Computed values

Task: estimate the HSE result for a carbon substitutional on silicon in beta-trisilicon tetranitride [P6_3/m] (charge state -1, total spin 1/2, approximate point group C1) (remark: this charge is never the stable one).
Answer: total spin-up minus spin-down population of the C atoms 0.64 electrons, total spin-up minus spin-down population of the N atoms 0.20 electrons and total spin-up minus spin-down population of the Si atoms 0.16 electrons

Q: What does transition-state theory on r²SCAN+rVV10 give for RuO4 adsorbed on pristine amorphous HfO2 (surface cell area 1.19 nm², p = 10 Pa) (remark: one patch of a glass that a learned potential made)?
A: The log10 θeq of the intact molecule at 250 °C, neglecting reactions is -0.1.

Task: estimate the LAK ΔSCF on r²SCAN geometries result for an In atom (with a share of the trapped electrons; neighbours O at 2.07, 2.12, 2.20, 2.39 and 2.51 Å; nearest metal In at 2.87 Å; 1.84 Å from the defect) at an O vacancy (charge 0; the missing O was bonded to 4 In; nearest metals In at 1.6 Å, In at 1.8 Å, In at 2.2 Å, In at 2.5 Å and In at 3.6 Å) in amorphous In2O3 (remark: not checked against measurements; a learned potential made the glass).
Answer: In 3d core-level binding energy shift relative to the In average in the defect-free film -0.29 eV

Task: estimate the DD-PBE0 on HSE06 geometries result for a platinum substitutional on silicon in α-quartz silicon(IV) oxide [P3_221] (charge +1, spin 1/2, about C2 symmetry, nucleus: Si with 4 O at 1.59 to 1.68 Å, 3.13 Å from the atom with the most spin, mean of 2 alike) (remark: the ground state is unsure; the isotropic part lacks core polarization).
Answer: isotropic ²⁹Si hyperfine parameter A_iso 2.46 MHz and ²⁹Si dipolar hyperfine coupling T (A∥ = a_iso + 2T) -0.17 MHz